First-principles data

Q: What does DFT-r2SCAN give for CdHgZn2Se4 [P-42m] (remark: doubtful)?
A: The isotropic average of the lattice thermal conductivity tensor at 300 K is 2.301 W m-1 K-1, the κ_ph(300 K) perpendicular to the c axis is 2.505 W m-1 K-1, the κ_ph ∥ c at 300 K is 1.892 W m-1 K-1 and the lattice thermal conductivity (κ_xx + κ_yy + κ_zz)/3 at 300 K with one isotope per element is 2.329 W m-1 K-1.